First-principles data

With DFT-PBEsol, we obtain for Co diffusion in fcc Cu (bulk) (remark: the same calculation in r2SCAN missed its lab check) a relative energy of substitutional Co, referenced to the most stable Co state there of 0.00 eV and an energy of the Co–vacancy complex on Cu sites above the most stable Co configuration there of 1.25 eV.
With r2SCAN+rVV10//rev-vdW-DF2, we obtain for the Co(CH2CHCH2)(CO)3/Co(0001) adsorption system (remark: the same calculation in rev-vdW-DF2 missed its lab check; its magnetic state may differ from rev-vdW-DF2's) an adsorption energy ΔE_ads (exothermic negative) of -2.78 eV and a formation energy taking Co(s), CH4(g), H2O(g) and H2(g) as the reference states of 7.65 eV.
Calculations on a gain peak (mostly the antisymmetric C-H stretch of CH2 bonded to C and N) in the infrared difference spectrum (after less before, reacting groups only, field normal to the surface, 20 cm-1 line width) of the step Hf(NEtMe)4 → Hf(NEtMe)3* + NEtMe* on clean β-Si3N4(0001) surface (1.5 nm² surface cell) with r2SCAN+rVV10 (remark: not checked against measurements; the product may have lower forms) yield an infrared intensity per cell of a single line as high as the gain peak of 21 km/mol.
Calculations on Sr-site-substituted SrZrO3 in the perovskite structure (4 Ca per 8 f.u.) (single SQS realization in space group Pm, no external stress, a ≤ b ≤ c in the pseudocubic frame) with DFT (LDA) (remark: not checked against measurements; the perovskite cell's tilts and polarity may come from its cation order; the cell is polar, so this may be a frozen ferroelectric's response; includes local shifts around the defects) yield a formal-charge ionic polarization of 1.9 μC/cm2.
Calculations on a pair of neutral Be and Pd atoms in vacuum (lowest electronic state found, head-on collision, vs. center-of-mass energy) with scalar-relativistic LDA (remark: not checked against measurements) yield a closest-approach distance at 1000 eV of 0.3573 Å and a closest-approach distance at 3000 eV of 0.2205 Å.
Calculations on the gas-phase dissociative ionization e⁻ + ZnF(acac) → Zn(acac)⁺ + F + 2 e⁻ (acac: acetylacetonato) with ωB97M-V//ωB97X-D3(BJ) (remark: not checked against measurements) yield a thermochemical threshold E_th(0 K) of 12.10 eV.
Calculations on an O atom (bonded to 1 In and 2 Zn; 3.38 Å from the defect) at an O vacancy holding one H (charge -1; as H on metal; the missing O was bonded to 2 In and 1 Zn; nearest metals In at 2.1 Å, In at 2.1 Å, Zn at 2.2 Å, Zn at 2.7 Å and Zn at 3.6 Å) in amorphous InGaZnO4 of low density (4.75 g/cm³) with DFT-r2SCAN (remark: such values missed their lab check; a learned potential made the glass; metals trap two of the electrons, and in HSE06 such forms are almost never as stable as charge +1) yield a ¹⁷O NMR quadrupolar coupling parameter C_Q of 5.45 MHz and an electric field gradient asymmetry parameter of 0.64.
Calculations on N interstitial migration in Ru2Al3 (I4/mmm) (slowest direction, parallel to [001]) with r2SCAN + harmonic transition-state theory (remark: not checked against measurements; reaching this path from the most stable site may cost more) yield a log10 of the diffusion coefficient in m²/s at 100 °C of -40.1, a log10 of the diffusion coefficient in m²/s at 400 °C of -24.7, a log10 of the diffusion coefficient in m²/s at 800 °C of -17.5, a diffusion activation energy Q (from the slope of the Arrhenius plot at 400 °C) of 2.56 eV and a log10 of the diffusion pre-exponential factor D_0 (m²/s) at 400 °C of -5.5.
Calculations on a-In-Ga-Zn-O (In:Ga:Zn = 1:1:2) containing an H_i defect (averaged over sites, E_F = CBM, ½H2 reference) with HSE06 (relaxed in HSE06) (remark: a learned potential made the glass; not checked against measurements; some of its traps are shallow in r2SCAN, and may ionise in a larger cell) yield an E^f (q = -1) of 0.52 eV.
Calculations on V_O with added F near the a-HfO2/a-InGaZnO4 interface (in the amorphous InGaZnO4, 1.0 Å away from interface 1) with DFT-HSE06 (remark: one site in one model; one charge is only metastable; the glass itself may hold the carrier; includes a wider rearrangement of the stack; this method missed its lab check) yield an ε(0/-1) − E_VBM, a-InGaZnO4 of 2.69 eV.
With RPBE//PBE0-D3(BJ), we obtain for the gas-phase reaction W2O2F8 → 2 WOF4 (remark: not checked against measurements) a dissociation enthalpy ΔH_diss at 298 K of -5.7 kJ mol⁻¹.
Calculations on wurtzite AlN with 16.7% Zn and 16.7% Ti on the cation sublattice ((0001) epitaxial film, -1% biaxial strain, alloy modeled by one Al32Zn8Ti8N48 SQS) with DFT (LDA) (remark: not checked against measurements) yield a longitudinal acoustic velocity along c (open circuit) of 9.17 km s⁻¹.
Calculations on perovskite SrTiO3:La,Al (1 La_Sr + 1 Al_Ti per 4 f.u.) (lowest arrangement found, (110) film at -2% biaxial strain, space group Pm, pseudocubic axes a ≤ b, single domain at 0 K and fixed strain) with r2SCAN+rVV10 with PBEsol's Born charges and ε∞ (remark: this method missed its lab check; for one orientation of the dopants; the cell is polar, so this may be a frozen ferroelectric's response; its symmetry isn't settled; omits the quantum motion that keeps real SrTiO3 non-polar) yield a mean static dielectric constant ε_0 of 63.4, a static dielectric constant perpendicular to the film of 70.4, a static relative permittivity along the a axis of 74.9, a static permittivity in the b direction of 74.9 and an ε_c(0) of 40.5.
With r2SCAN+rVV10, we obtain for the reaction In* + 3 F* + 2 HCOOH(g) → In vacancy + InF(HCOO)2(g) + 2 HF(g) at a top In atom (originally bonded to 6 F) on (01-12) InF3 surface (1.17 nm² supercell) (remark: this method missed its lab check on which materials etch) an overall reaction energy per atom removed of 3.95 eV.
Calculations on an isolated pair of neutral He and Rh atoms (lowest electronic state found, classical scattering by the repulsive part of the potential, by centre-of-mass energy) with scalar-relativistic MP2 (remark: not checked against measurements; less sure, as one determinant describes the pair poorly) yield a cross section for momentum transfer at an energy of 100 eV of 1.50 Å², a cross section for momentum transfer at an energy of 300 eV of 0.788 Å², a cross section for momentum transfer at an energy of 1000 eV of 0.333 Å² and a cross section for momentum transfer at an energy of 3000 eV of 0.119 Å².
Calculations on Fe on the Si site in disilicon dinitride oxide (Cmc21) (charge -2, spin 2, about C1 symmetry, nucleus: O with 1 Si at 1.56 Å and 1 Fe at 1.88 Å, 1.88 Å from the atom with the most spin) with DFT-HSE06 yield a PAW-sphere p spin population of the atom of 0.051 electrons.
Calculations on the Mo(110) surface with adsorbed Mo(CH3C(CH2)(CH3)N) with rev-vdW-DF2 yield a total net Bader charge summed over the adsorbate atoms of -1.14 e, a ΔΦ upon adsorption (1 adsorbate per 1.12 nm²) of -0.86 eV and a wavenumber of the stiffest harmonic adsorbate mode of 3007 cm-1.
Calculations on the reaction MoCp2H2 → MoH(C5H5)2* + H* (MoCp2H2 = bis(cyclopentadienyl)dihydridomolybdenum) on amorphous TiO2 with 4.1 OH per 100 Å² of surface (supercell area 1.46 nm², p_gas = 10 Pa) with transition-state theory on HSE06-D3(BJ)//r2SCAN+rVV10 (remark: r2SCAN+rVV10 missed its lab check on sticking probabilities; one patch of a glass that a learned potential made; with estimated vibrations) yield a log10 of the rate constant from the adsorbed state in s⁻¹ at 250 °C of -4.7.
With optB88-vdW//rev-vdW-DF2, we obtain for SiH3CH2CHCH2* dissociation to SiH2CH2CHCH2* + H* on the NiSi(111) surface exposing both Ni and Si (remark: the same calculation in rev-vdW-DF2 missed its lab check) an activation barrier relative to the adsorbed reactant of 0.32 eV and a saddle-point energy with respect to the gaseous reactant of -1.44 eV.
Calculations on the saddle point for the gas-phase SnCl2 + HCOOH → Sn(HCOO)Cl + HCl protonolysis reaction (reaction path with spin multiplicity 1) with ωB97X-D3(BJ) yield an incipient H–Cl bond distance of 1.32 Å and a H–Cl Mayer bond order (forming bond) of 0.88.
With DFT-PBEsol, we obtain for a random distribution of silicon vacancies in hafnium monosilicide (Pnma) (c = 6.2/100 per lattice site, or 12% relative to Si sites only) a typical spacing from one silicon atom to the closest other silicon atom of 2.42 Å, a typical d_NN(Si→Hf) of 2.66 Å and a typical spacing from one hafnium atom to the closest other hafnium atom of 3.27 Å.
Calculations on an O atom (bonded to 1 In, 1 Ga and 1 Zn at 1.84 to 2.05 Å) (the lower in coupling of 2 such) in amorphous In-Ga-Zn oxide (In:Ga:Zn = 2:2:1) (defect-free, quenched sample 6) with r2SCAN with semicore states (remark: such values missed their lab check; a learned potential made the glass) yield a ¹⁷O NMR quadrupolar coupling parameter C_Q of 5.27 MHz.
With B3LYP-D4/C-PCM, we obtain for In–O scission in In2O3 by NH2OH(aq) (attacking atom: O, cluster model: In(OH)2(H2O)-OIn(OH)2(H2O)) (3 additional explicit water molecules, 1 M etchant, pathway in which the metal first binds the incoming group) (remark: this method missed its lab check; the metal has fewer neighbors than in many solids, so may react far more easily than its film; the metal may hold too few waters; ωB97M-V's barriers on metals are below measured ones; forms with a further bridge, which can be much lower, were left out) a Gibbs free energy rise ΔG (25 °C, between the two barrier-defining points of ωB97M-V) of 47.5 kJ mol⁻¹.
Calculations on ZrO2:(La,Ta) in the polar Pca2₁ phase, on 6.25% and 6.25% of cation sites respectively (cell relaxed to zero stress, single Zr28La2Ta2O64 SQS, all units switched together via the tetragonal structure) with HSE06 on r2SCAN+rVV10 geometries (remark: not checked against measurements; probably an upper bound) yield a ferroelectric switching barrier of 29.6 meV per formula unit.
With r2SCAN+rVV10, we obtain for the band of the O-H stretch of weakly hydrogen-bonded OH bonded to Si (one mode per cell) at the reacting site before the step O-H* + Hf(MeCp)2Me(OMe) → O-Hf(MeCp)2(OMe)* + CH4 on (101) surface of α-cristobalite SiO2 with 4.9 Q³ silanols/nm² (1.6 nm² surface cell) (remark: not checked against measurements) an infrared intensity I_⊥ (per cell, field perpendicular to the surface plane) of 18 km/mol.
With ωB97X-D3(BJ), we obtain for gaseous IrBr4⁻ (triplet, anion of: iridium tetrabromide) a ZPE of 0.087 eV, a lowest harmonic frequency of 13 cm-1 and a highest vibrational frequency in the harmonic approximation of 267 cm-1.
With PBEsol on r2SCAN+rVV10 geometries, we obtain for a short-circuited Mo(110)/Hf0.5Zr0.5O2(001)/Mo(110) capacitor with a polar Pca2_1 film (8 cation planes thick, ordered alloy, bcc Mo strained to fit the film, abrupt single-domain model, polarization counted from cubic fluorite, with Nb in place of all the outermost cations and 1/2 O added for each outermost cation at its top interface, polarized away from the top interface) (remark: not checked against measurements) a change in the top electron barrier on going from the stoichiometric to the off-stoichiometric interface of 0.42 eV.
Calculations on interstitial Si in calcium monosilicide (Cmcm) with r2SCAN + transition-state theory with r2SCAN vibrations (remark: this method missed its lab check on diffusion in compounds; a lower path may exist; uses lower magnetic states in which it wasn't relaxed) yield a log10 D_d ∥ c (defect diffusivity in cm²/s, T = 300 °C) of -5.4.
Calculations on HF-mediated Si–N bond cleavage in the Si(NH2)3-N(SiH3)2 cluster model of SiN_x in water (microsolvated by 3 extra waters, 1 mol/L etchant, associative route) with ωB97M-V/SMD//B3LYP-D4 (remark: this method missed its lab check) yield an electronic energy change on forming the reactant complex from the isolated reactants of -53.7 kJ mol⁻¹, a relative electronic energy of TS1 (Si–F bond forming, separated reactants = 0) of -52.7 kJ mol⁻¹, an electronic energy change from the separated reactants to the first intermediate (adduct) of -107.8 kJ mol⁻¹, an electronic energy change from the isolated reactants to transition state 2 (2 transfers of hydrogen) of -56.6 kJ mol⁻¹, an E_elec rel. to isolated reactants (2nd intermediate, adduct) of -62.1 kJ mol⁻¹ and an E_el(TS3, Si–O forming) − E_el(separated reactants) of -47.3 kJ mol⁻¹.
With harmonic transition-state theory on RPBE//rev-vdW-DF2, we obtain for the reaction AlCl4* → AlCl3* + Cl* on Al-terminated RuAl(100) a log10 of the rate constant of the forward reaction in s⁻¹ at 200 °C of 11.1, a log10 of the rate constant of the forward reaction in s⁻¹ at 300 °C of 11.4, a log10 of the rate constant of the forward reaction in s⁻¹ at 400 °C of 11.6 and a log10 of the reverse rate constant in s⁻¹ at 300 °C, per site at unit coverages of 8.7.
With PBE0-D3(BJ)/SMD//B3LYP-D4, we obtain for the aqueous cleavage of the Si-P bond of SiH2(OH)-PH2 (a cluster model of phosphorus-doped silicon) by HF (3 further explicit waters, etchant at 1 mol/L, associative path) (remark: this method missed its lab check) a free energy of the pre-reaction complex with respect to the isolated reactants at 25 °C of 18.9 kJ mol⁻¹, a Gibbs free energy of the first transition state (Si-F bond formation and 2 H transfers) relative to the separated reactants at 25 °C of 54.2 kJ mol⁻¹, a Gibbs energy of the addition intermediate at 25 °C measured from the isolated reactants of 49.8 kJ mol⁻¹ and a relative Gibbs energy of the post-reaction complex (25 °C, separated reactants as zero) of -56.2 kJ mol⁻¹.
Calculations on BuNH2 adsorbed on Si(100)-(2×1), with one Cl on each dimer atom (molecularly adsorbed at 0.85 per nm²) with r2SCAN+rVV10 yield a shortest N_ads–Si_surf bond distance of 1.95 Å, a smallest H-acceptor separation among adsorbate-donated N-H···Cl hydrogen bonds of 2.48 Å, a largest Δd(C-N) on adsorption of 0.036 Å, a maximum adsorption-induced C–C bond length change of -0.010 Å and a largest Δd(N-H) on adsorption of 0.010 Å.